Computed values

Within transition-state theory on HSE06-D3(BJ)//r2SCAN+rVV10, the reaction O-H* + HfCp(NMe2)3 → O-Hf(C5H5)(NMe2)2* + HNMe2 (HfCp(NMe2)3 = (cyclopentadienyl)tris(dimethylamido)hafnium) on amorphous TiO2 with 4.1 OH per nm² (1.46 nm² cell, gas at 10 Pa) (remark: r2SCAN+rVV10 missed its lab check on sticking probabilities; an upper limit; no saddle was found; one patch of a glass that a learned potential made) is found to have a log10 of the reactive sticking coefficient at 250 °C of 0.0.

Within PBEsol on HSE06 geometries, Ti_{Zr} in monoclinic zirconia [P2_1/c] (charge -2, spin 1, about C1 symmetry, nucleus: Ti with 7 O at 2.15 to 2.35 Å, part of the defect and with the most spin) is found to have a Voronoi spin population of the atom of 1.301 electrons.

Within PBEsol, La on Ru's site in a stack of amorphous HfO2 between Ru(0001) electrodes (1.0 Å from the outermost electrode layer at interface 1, site with 1 Hf + 9 Ru nearest neighbours, areal density 10.5×10¹³ cm⁻²) (remark: one site in one model; the defect moves or rebonds away from this site) is found to have a Bader effective charge of the La atom (negative = electrons gained) of 1.37 e.

Within transition-state theory with Eckart tunneling on r2SCAN-D4//ωB97X-D3(BJ), the vapor-phase abstraction reaction of SiBr4 with hydrogen atoms producing SiBr3 and HBr is found to have a base-10 logarithm of the limiting high-pressure rate constant k∞ in cm³ molecule⁻¹ s⁻¹ at 100 °C of -12.1, a base-10 logarithm of the limiting high-pressure rate constant k∞ in cm³ molecule⁻¹ s⁻¹ at 200 °C of -11.6, a base-10 logarithm of the limiting high-pressure rate constant k∞ in cm³ molecule⁻¹ s⁻¹ at 300 °C of -11.3 and a base-10 logarithm of the limiting high-pressure rate constant k∞ in cm³ molecule⁻¹ s⁻¹ at 400 °C of -11.0.

Within r2SCAN-D4//ωB97X-D3(BJ), the gas-phase dissociative electron attachment e⁻ + nHexNH2 → CH3CH2CH2CH2CH2CH2 + NH2⁻ (parent molecule: hexylamine) (remark: not checked against measurements) is found to have a 0 K thermochemical limit for the reaction of 2.73 eV.

Within ωB97X-D3(BJ), gaseous Mg(SiH3)2⁺ (doublet, cation of: bis(silyl)magnesium) is found to have a net atomic charge of magnesium in the Hirshfeld scheme of 0.60 e, a Hirshfeld charge on each silyl ligand of 0.20 e, a Hirshfeld ρs(Mg) of 0.11 and a Hirshfeld spin population on each silyl ligand of 0.44.

The reaction PH3(g) → PH2* + H* (dissociative adsorption) at the two atoms of one dimer (bare Si and bare Si) on clean Si0.75Ge0.25(001)-(2×1) (2.41 nm² surface cell) was studied in RPBE//r2SCAN+rVV10 (remark: not checked against measurements; one random arrangement of the alloy), where its E_ads before reaction (negative = bound) equals -0.79 eV and its reaction energy ΔE, separated reactants → product equals -1.70 eV.

the second transition state in the aqueous cleavage of the Si-N bond of SiF3-N(SiH3)2 (a cluster model of silicon nitride) by water (3 further explicit waters, in pure water, associative path; at this point: H transfer) was studied in B3LYP-D4/C-PCM, where its silicon–nitrogen separation along the bond to the leaving group equals 1.820 Å and its imaginary frequency magnitude equals 1019 cm^-1.

Within PBEsol + Landauer transport, a melt-quenched W5Si3 interlayer about 10 Å thick between bcc W(110) electrodes (ground state among 3 small samples only, first-named layer at the bottom, close-packed rows parallel across the stack) (remark: the same calculation in r2SCAN missed its lab check on sharp joins of pure metals; a learned potential made the glass; the film has at least partly crystallized) is found to have an area-normalized resistance of 3.13 fΩ m², an electron reflection coefficient R (mean) of 73.6 % and an area-normalized Landauer conductance of 0.2350 ×10¹⁵ S/m².

Within r2SCAN + Boltzmann transport with a constant mean free path, A15 Nb3Pt [Pm-3n] (r2SCAN structure) (remark: this method missed its lab check; the lattice has imaginary phonons at 295 K in one or more functionals; the mean Hall coefficient's sign depends on the scattering that is assumed; the bands' parts of the mean Hall coefficient nearly cancel, so unequal scattering could change even its sign) is found to have a low-field ordinary Hall constant at 295 K (positive if hole-like) of -1.58 ×10⁻¹⁰ m³/C.

an antiparallel bilayer of GaSe in AbbA CbbC stacking (stacking listed bottom to top, anions in uppercase) was studied in LDA (remark: not checked against measurements), where its energy relative to AbbA BaaB stacking equals 0.40 meV per unit cell, its interlayer spacing d (between the facing atomic planes) equals 3.066 Å, its interlayer shear mode (SM) frequency for rigid layers equals 14.6 cm^-1 and its wavenumber of the rigid-layer breathing mode equals 23.5 cm^-1.

Within ωB97X-D3(BJ), the transition state of the gas-phase reaction Mo(MeCp)(CO)2(NO) + Si(OH)4 → Mo(OSi(OH)3)(CO)2(NO) + MeCpH (singlet path; second reactant: a molecular model of a silanol, in a model with no Si-H; surface modeled: silica; MeCpH: 1-methylcyclopentadiene) (remark: another of the model's groups binds in the highest saddle, which may lie too low) is found to have a length of the forming H–C bond of 1.41 Å and a Mayer bond order (MBO) of the H–C bond being formed of 0.47.

HN(CH3)2(ads) → N(CH3)2(ads) + H(ads) on tetragonal MoSi2(112) (Si termination, Si precoverage 14.5 nm⁻²) (surface cell area 1.24 nm²) was studied in harmonic transition-state theory on RPBE//rev-vdW-DF2 (remark: the layer is metastable), where its log10 of the reverse rate constant in s⁻¹ at 300 °C, per site at unit coverages equals -1.7 and its log10 of the reaction probability per incident gas molecule at 300 °C equals -5.1.

Within ωB97X-D3(BJ), gaseous CoCp(N2) (name: (cyclopentadienyl)(dinitrogen)cobalt) is found to have a minimum Co–C distance between central atom and ligand of 2.113 Å, a longest Co(center)–C(ligand) distance of 2.219 Å, a centre-to-ligand Co–N distance of 1.855 Å and a cyclopentadienyl–cobalt–nitrogen angle of 140 degrees.

Within dielectric-dependent range-separated hybrid r2SCAN, intralayer Fe interstitial in free-standing monolayer 2H-WSe2 is found to have a stable charge state at midgap Fermi level of 0.00 e, a q_max (stable charge states) of 1 e and a lowest stable charge state of -1 e.

a van der Waals stack of two oppositely oriented SnSe2 monolayers in the AbC AcB arrangement (under +2% biaxial strain, stacking listed bottom to top, anions in uppercase) was studied in rev-vdW-DF2 (remark: not checked against measurements), where its valence band edge Ev relative to the vacuum above the top surface equals -6.181 eV and its conduction band edge with respect to the vacuum level above the slab equals -5.614 eV.

the bcc Mo(110) / Lu-terminated CrB-type LuSi(010) junction (listed from the bottom up, matched at 9:4 surface cells, strained by up to 1.5%, each crystal's close-packed rows turned from the last one's by 19°) was studied in PBEsol (remark: the same calculation in r2SCAN missed its lab check; an idealized interface), where its Wad of the Mo/LuSi interface with Mo below equals 2.77 J/m^2.

Within r2SCAN-D4//ωB97X-D3(BJ), gaseous Ru(allyl)I (name: (allyl)iodoruthenium) (remark: not checked against measurements) is found to have a vertical ionization energy of 7.73 eV and an EA_adiab of 1.78 eV.

gaseous TeCl(NH2) (name: amidochlorotellurium) was studied in ωB97M-V without VV10//ωB97X-D3(BJ), where its permanent dipole moment (PDM) equals 1.84 D.

Within rev-vdW-DF2, the formation of adsorbed atomic Al and adsorbed N(CH3)2 from Al(N(CH3)2)* on Mo(321) (remark: this method puts whole depositions too far uphill) is found to have a reaction energy for separately adsorbed reactants and products of -0.47 eV.

Within harmonic transition-state theory on r2SCAN+rVV10//rev-vdW-DF2, the elementary step CH3CH2CH2* → CH3CHCH2* + H* at the Al/Ir-terminated (110) surface of IrAl (remark: the same calculation in rev-vdW-DF2 missed its lab check on barriers) is found to have a base-10 logarithm of the forward reaction rate constant in s⁻¹ at 200 °C of 8.1, a base-10 logarithm of the forward reaction rate constant in s⁻¹ at 300 °C of 8.9, a base-10 logarithm of the forward reaction rate constant in s⁻¹ at 400 °C of 9.5 and a log10 of the reverse rate constant in s⁻¹ at 300 °C, per site at unit coverages of 1.3.

a 3-layer stack of BN in Ab Ba Ab stacking (sites lettered from the bottom, anions in capitals) was studied in HSE06 on r2SCAN+rVV10 geometries (remark: not checked against measurements), where its computed bandgap equals 5.67 eV.

Mn on Si's site in diamond cubic Si [Fd-3m] (neutral, 3 unpaired electrons) was studied in r2SCAN + T-matrix and Boltzmann transport (remark: this method missed its lab check; leaves out scattering by the defect's spin or reorientation; rough, as its electronic state depends on the k-points; sensitive to a small gap between the defect's levels), where its defect density required to reduce the lattice thermal conductivity by 10% at 300 K equals 5.3e+17 cm⁻³ and its defect density required to reduce the lattice thermal conductivity by 50% at 300 K equals 1.8e+19 cm⁻³.

CH3C(O)CHC(CH2)O adsorbed on the Rh(111) surface was studied in rev-vdW-DF2 (remark: this method missed its lab check), where its formation energy w.r.t. CH4(g) + H2O(g) + H2(g) equals 4.35 eV.

Within DLPNO-CCSD(T)/CBS//B3LYP-D4 plus ωB97M-V/SMD solvation, the aqueous cleavage of the Si-N bond of Si(NH2)3-N(SiH3)2 (a cluster model of silicon nitride) by HF2⁻ (3 further explicit waters, etchant at 1 mol/L, associative path) (remark: this method missed its lab check; probably overstates the barrier, as another protonated group would leave first; ωB97M-V's Si-N barriers are far below those from measured etch rates) is found to have a ΔG‡(25 °C, largest rise from reactants or any earlier minimum) of 87.7 kJ/mol and a log10 of the Eyring rate constant per bond (s⁻¹) at 25 °C and 1 M etchant of -2.6.

Within optB88-vdW//rev-vdW-DF2, Ta(CH3OH)(CH3O)(NH) adsorbed on the nitrogen-terminated (10-11) face of epsilon-phase TaN (remark: the same calculation in rev-vdW-DF2 missed its lab check) is found to have a formation energy E_f with respect to solid tantalum and gaseous CH4, H2O, NH3 and H2 of -2.20 eV.

Within HSE06 on r2SCAN geometries, an O atom (bonded to 3 Ga; to 4 Ga without the defect; 3.82 Å from the defect) at an O vacancy holding one H (charge +1; as H on metal; the missing O was bonded to 3 Ga; nearest metals Ga at 1.8 Å, Ga at 1.8 Å, Ga at 2.6 Å, Ga at 3.1 Å and Ga at 3.4 Å) in am-Ga2O3 (remark: such values missed their lab check; a learned potential made the glass) is found to have an oxygen-17 quadrupolar coupling C_Q of -3.25 MHz.

the gas-phase dissociative ionization e⁻ + HNCO → NCO + H⁺ + 2 e⁻ (parent molecule: isocyanic acid) was studied in B2GP-PLYP-D3(BJ)//ωB97X-D3(BJ) (remark: this method's mean absolute error is over its lab check's limit), where its 0 K thermochemical limit for the reaction equals 18.30 eV.

SiHCH3* → CH3* + SiH* on Si-terminated RhSi(011) (MnP type, lattice parameters b < a < c) was studied in harmonic transition-state theory on r2SCAN+rVV10//rev-vdW-DF2 (remark: the same calculation in rev-vdW-DF2 missed its lab check on barriers), where its base-10 logarithm of the forward reaction rate constant in s⁻¹ at 200 °C equals 3.1, its base-10 logarithm of the forward reaction rate constant in s⁻¹ at 300 °C equals 4.7, its base-10 logarithm of the forward reaction rate constant in s⁻¹ at 400 °C equals 5.9 and its log10 of the reverse rate constant in s⁻¹ at 300 °C, per site at unit coverages equals 4.4.

Within TASK on r2SCAN geometries, Te-substituted 4H-SiC (P63mc, 2.78% of Si atoms replaced, dopant density 1.3×10²¹ cm⁻³) (r2SCAN cell dimensions of the dopant-free crystal, periodic neutral dopants, k site 4-fold coordinated by C, local point group m, spin-orbit effects excluded) (remark: not checked against measurements; another form is close in energy, and other methods may prefer it) is found to have a computed ⟨E⟩ − Ev of the impurity band in the bandgap of 2.06 eV, a computed energy of the in-gap impurity band bottom with respect to the valence band edge of 1.86 eV, a computed upper edge of the in-gap impurity band relative to the VBM of 2.28 eV, a degree of filling of the impurity band in the forbidden gap of 100 %, a percentage tellurium character of the dopant-induced band in the gap of 32 % and a total projected weight of the in-gap impurity states on Te's neighbors of 34 %.

Within r2SCAN-D4//ωB97X-D3(BJ), the gas-phase ligand exchange Co(acac)2 + BH3 → CoH(acac) + BH2OC(CH3)(CHC(CH3)(O)) (acac: acetylacetonate) (remark: not checked against measurements) is found to have a transition-state enthalpy at 298 K (relative to the separated reactants, quartet path, step 2 of 2) of 6.1 kJ/mol.

Within r2SCAN+rVV10, the band of the O-H stretch of OH bonded to Hf (the higher in wavenumber of 2 such; one mode per cell) at the reacting site after the step Hf-O-H* + SiCl4 → Hf-O-SiCl3* + HCl (earlier: HfCl4 binds at O-H and loses Cl as HCl, then H2O replaces the grafted group's Cl with OH, releasing HCl (three times)) on α-cristobalite SiO2(101) with a single-silanol density of 4.9 nm⁻² (cell area 1.6 nm²) (remark: not checked against measurements; the product may have lower forms) is found to have an out-of-plane IR intensity per cell of 6.7 km/mol.